DFT results

At the r2SCAN meta-GGA level, aluminum on the gallium site in GaRu₂W (P4/mmm, #123) (1 of 8 replaced) shows an a-axis length of 2.985 Å, a c of 6.306 Å, a doped-site bond distance d_avg, averaged over the 8 nearest neighbours of 2.593 Å and an atomic volume change ΔΩ/Ω0 of -0.086 %. According to r2SCAN meta-GGA, Zr₆C₅O (C2/m, #12) has an a-axis length of 5.750 Å, a unit-cell edge length b of 9.957 Å, a c of 5.749 Å, a volumetric mass density of 6.675 g/cc, an average nearest-neighbor distance of 2.311 Å and a conventional-cell β of 109.6 degrees. At the r2SCAN meta-GGA level, ordered Ga₀.₅Al₀.₅P₀.₈₇₅As₀.₁₂₅ (P1, #1) shows an a-axis length of 3.876 Å, a unit-cell edge length b of 7.460 Å and a c of 12.07 Å. According to DFT (PBEsol), V₂Hf₂C₃ (C2/m, #12) has an a-axis length of 10.63 Å, a unit-cell edge length b of 3.130 Å, a c of 5.223 Å, a volumetric mass density of 9.916 g/cc, an average nearest-neighbor distance of 2.076 Å and a conventional-cell β of 107.5 degrees. According to r2SCAN meta-GGA, Cu₂RhTa (I-4m2, #119) has an a-axis length of 3.761 Å and a c of 7.662 Å. According to r2SCAN meta-GGA, Cu substituting for Ir in L10 VIr (P4/mmm) (1 in 16) has an a-axis length of 2.730 Å, a c of 3.648 Å and an atomic volume change ΔΩ/Ω0 of -0.402 %. At the r2SCAN meta-GGA level, Cu2GaAl3 (P-4m2) shows an a-axis length of 4.048 Å and a c of 5.732 Å. According to r2SCAN meta-GGA, arsenic on the indium site in Ni3Sn-type InTi₃ (25% As doping) has an a-axis length of 5.835 Å, a c of 4.724 Å, a doped-site bond distance d_avg, averaged over the 12 nearest neighbours of 2.879 Å and an atomic volume change ΔΩ/Ω0 of -3.295 %. According to r2SCAN meta-GGA, iron on the manganese site in Ni₇Mn (Fm-3m, #225) (1 of 4 replaced) has an a-axis length of 7.016 Å, a doped-site bond distance d_avg, averaged over the 12 nearest neighbours of 2.462 Å and an atomic volume change ΔΩ/Ω0 of -0.315 %. According to r2SCAN meta-GGA, bromine on the iodine site in MgCsI₃ (P6₃/mmc, #194) (1 of 18 replaced) has an a-axis length of 8.278 Å, a c of 7.010 Å, a doped-site bond distance d_avg, averaged over the 2 nearest neighbours of 2.658 Å and an atomic volume change ΔΩ/Ω0 of -1.006 %. According to r2SCAN meta-GGA, phosphorus on the selenium site (next to 2 Ge, 3 Li and 1 Zr) in Li₂GeZrSe₄ (P2/m, #10) (12.5% P doping) has an a-axis length of 6.705 Å, a unit-cell edge length b of 3.835 Å, a c of 6.788 Å, a doped-site bond distance d_avg, averaged over the 6 nearest neighbours of 2.703 Å and an atomic volume change ΔΩ/Ω0 of -2.248 %. At the r2SCAN meta-GGA level, mercury on the aluminum site in CsCl-type AlFe (6.25% Hg doping) (remark: doubtful: the cells may be in different spin or electronic states, so their differences needn't come from the stated change) shows an a-axis length of 2.951 Å, a doped-site bond distance d_avg, averaged over the 8 nearest neighbours of 2.655 Å and an atomic volume change ΔΩ/Ω0 of 11.12 %.